| Crystal | System | Theory | Remark | Result |
|---|---|---|---|---|
| amorphous In-Ga oxide (In:Ga = 2:1) | O atom (bonded to 2 In and 1 Ga; 2.86 Å from the defect) at interstitial H (charge +1; as a hydroxyl; nearest metals Ga at 2.2 Å, Ga at 2.5 Å, In at 2.7 Å, In at 2.8 Å and Ga at 2.8 Å) | LAK on r2SCAN geometries | such values missed their lab check; a learned potential made the glass | quadrupole coupling C_Q of ¹⁷O 3.35 MHz |
| amorphous Ga-Zn oxide (Ga:Zn = 2:1) | O atom (bonded to 2 Ga and 1 Zn at 1.84 to 1.96 Å), defect-free, quenched sample 7 | LAK on r2SCAN geometries | such values missed their lab check; a learned potential made the glass; the sign means little, as η is near 1 | quadrupole coupling C_Q of ¹⁷O 2.84 MHz |
| amorphous ternary oxide containing indium and gallium in a mole ratio of 1 to 5 | O atom (bonded to 1 In and 2 Ga; 2.82 Å from the defect) at an O vacancy (charge +2; the missing O was bonded to 1 In and 2 Ga; nearest metals Ga at 2.5 Å, In at 2.7 Å, In at 3.4 Å, Ga at 3.6 Å and Ga at 3.7 Å) | HSE06 on r2SCAN geometries | such values missed their lab check; a learned potential made the glass; includes a lasting rearrangement of the glass | quadrupole coupling C_Q of ¹⁷O 5.38 MHz |
| amorphous ternary oxide containing gallium and zinc in a mole ratio of 1 to 5 | O atom (bonded to 1 Ga and 2 Zn at 1.79 to 1.90 Å), pristine, quenched model 4 | r2SCAN with semicore states | such values missed their lab check; a learned potential made the glass | quadrupole coupling C_Q of ¹⁷O 5.15 MHz |
| amorphous ternary oxide containing gallium and zinc in a mole ratio of 1 to 2 | O atom (bonded to 1 Ga and 3 Zn; 3.25 Å from the defect) at an O vacancy holding one H (charge -1; as H on metal; the missing O was bonded to 4 Zn; nearest metals Zn at 1.7 Å, Zn at 2.0 Å, Zn at 2.3 Å, Zn at 2.7 Å and Zn at 3.3 Å) | r2SCAN | such values missed their lab check; a learned potential made the glass; it may ionize in a larger cell; metals trap two of the electrons, and in HSE06 such forms are almost never as stable as charge +1; includes a lasting rearrangement of the glass | quadrupole coupling C_Q of ¹⁷O -3.33 MHz; field-gradient asymmetry η 0.71 |
| amorphous ternary oxide containing indium and zinc in a mole ratio of 2 to 1 | O atom (bonded to 4 In; 2.76 Å from the defect) at interstitial H (charge -1; as H on metal; nearest metals Zn at 1.7 Å, In at 2.0 Å, Zn at 2.5 Å, In at 3.1 Å and In at 3.3 Å) | r2SCAN | such values missed their lab check; a learned potential made the glass; usually not the lowest form at this charge; includes a lasting rearrangement of the glass | quadrupole coupling C_Q of ¹⁷O 2.09 MHz; field-gradient asymmetry η 0.62 |
| amorphous ternary oxide containing indium and gallium in a mole ratio of 1 to 2 | O atom (bonded to 1 In and 3 Ga at 1.88 to 2.53 Å), pristine, quenched model 8 | r2SCAN with semicore states | such values missed their lab check; a learned potential made the glass | quadrupole coupling C_Q of ¹⁷O 3.49 MHz |
| amorphous In-Ga oxide (In:Ga = 3:1) | O atom (neighbours Ga at 1.98 Å (which has 4 O), Ga at 2.08 Å (5 O), In at 2.24 Å (5 O), In at 2.29 Å (5 O); 2.19 Å from the defect) at an O vacancy (charge +2; the missing O was bonded to 2 In and 1 Ga; nearest metals In at 2.3 Å, Ga at 2.3 Å, In at 2.4 Å, Ga at 3.2 Å and In at 3.4 Å) | HSE06 on r2SCAN geometries | such values missed their lab check; a learned potential made the glass; includes a lasting rearrangement of the glass | quadrupole coupling C_Q of ¹⁷O -2.43 MHz; field-gradient asymmetry η 0.75 |
| InGaZnO$_4$ (amorphous, quench rate = 3 K/ps) | O atom (bonded to 2 In and 1 Ga; 3.84 Å from the defect) at an O vacancy (charge +2; the missing O was bonded to 1 Ga and 2 Zn; nearest metals Zn at 2.1 Å, Ga at 2.1 Å, Zn at 2.9 Å, In at 2.9 Å and Ga at 3.1 Å) | LAK on r2SCAN geometries | such values missed their lab check; a learned potential made the glass; includes a lasting rearrangement of the glass | quadrupole coupling C_Q of ¹⁷O 4.31 MHz |
| a-In–Ga–Zn–O with cation ratio In:Ga:Zn = 1:4:1 | O atom (bonded to 1 In and 2 Ga at 1.85 to 2.11 Å) (the lower in coupling of 2 such), pristine, quenched model 7 | r2SCAN with semicore states | such values missed their lab check; a learned potential made the glass | quadrupole coupling C_Q of ¹⁷O 5.16 MHz |
| a-In–Ga–Zn–O with cation ratio In:Ga:Zn = 3:1:2 | O atom (bonded to 3 In and 1 Ga; 3.86 Å from the defect) at an O vacancy (charge 0; the missing O was bonded to 1 In and 2 Zn; nearest metals Zn at 1.7 Å, Zn at 1.8 Å, In at 1.8 Å, In at 3.2 Å and Ga at 3.5 Å) | LAK on r2SCAN geometries | such values missed their lab check; a learned potential made the glass | quadrupole coupling C_Q of ¹⁷O -2.33 MHz |
| a-In–Ga–Zn–O with cation ratio In:Ga:Zn = 2:3:1 | O atom (bonded to 3 In and 1 Zn; 3.23 Å from the defect) at an O vacancy (charge +2; the missing O was bonded to 1 In and 2 Ga; nearest metals Ga at 1.9 Å, In at 2.0 Å, Ga at 2.2 Å, In at 2.9 Å and Ga at 3.6 Å) | LAK on r2SCAN geometries | such values missed their lab check; a learned potential made the glass; includes a lasting rearrangement of the glass; the sign means little, as η is near 1 | quadrupole coupling C_Q of ¹⁷O 1.37 MHz |
| amorphous ternary oxide containing indium and zinc in a mole ratio of 1 to 2 | O atom (bonded to 2 In and 2 Zn; 2.96 Å from the defect) at interstitial H (charge -1; as H on metal; nearest metals Zn at 1.8 Å, In at 2.0 Å, Zn at 2.8 Å, Zn at 3.0 Å and In at 3.0 Å) | HSE06 on r2SCAN geometries | such values missed their lab check; a learned potential made the glass; usually not the lowest form at this charge | quadrupole coupling C_Q of ¹⁷O 1.63 MHz |
| a-In–Ga–Zn–O with cation ratio In:Ga:Zn = 5:1:3 | O atom (bonded to 1 Ga and 2 Zn; 2.87 Å from the defect) at an O vacancy holding two H (charge 0; as two H on metals; the missing O was bonded to 2 In, 1 Ga and 1 Zn; nearest metals Zn at 2.1 Å, Ga at 2.1 Å, In at 2.2 Å, In at 2.3 Å and In at 3.4 Å) | HSE06 on r2SCAN geometries | such values missed their lab check; a learned potential made the glass; the sign means little, as η is near 1 | quadrupole coupling C_Q of ¹⁷O 4.45 MHz |
| a-In–Ga–Zn–O with cation ratio In:Ga:Zn = 3:1:1 | O atom (bonded to 3 In; 2.07 Å from the defect) at interstitial H (charge -1; as a hydroxyl; nearest metals In at 2.6 Å, Zn at 2.8 Å, In at 2.8 Å, In at 2.9 Å and In at 3.0 Å) | LAK on r2SCAN geometries | such values missed their lab check; a learned potential made the glass; it may ionize in a larger cell; metals trap two of the electrons, and in HSE06 such forms are almost never as stable as charge +1; includes a lasting rearrangement of the glass | quadrupole coupling C_Q of ¹⁷O 3.06 MHz |
| amorphous Ga-Zn oxide (Ga:Zn = 5:1) | O atom (bonded to 3 Ga; 2.73 Å from the defect) at an O vacancy holding one H (charge +1; as H on metal; the missing O was bonded to 2 Ga and 1 Zn; nearest metals Ga at 1.7 Å, Zn at 2.0 Å, Ga at 2.5 Å, Ga at 2.8 Å and Ga at 3.2 Å) | r2SCAN | such values missed their lab check; a learned potential made the glass | quadrupole coupling C_Q of ¹⁷O 5.79 MHz; field-gradient asymmetry η 0.22 |